DFT results

- GaSbAl₂N₂As₂ (P3m1), 1 + 1 superlattice: MACE-MPA-0 (machine-learned potential) V/N 18.7 A^3/atom